Calculated properties

compound & functional & work of separation per unit area [J/m2] & minimum distance across the interface d$_{min}$ [angstrom] & interface dipole potential [eV] \\
\hline
film of cubic Ag$_{2}$O(110) on hexagonal SrCuAs(10$\bar{1}$2) & r2SCAN+rVV10 & 2.12 & 1.90 & 1.32 \\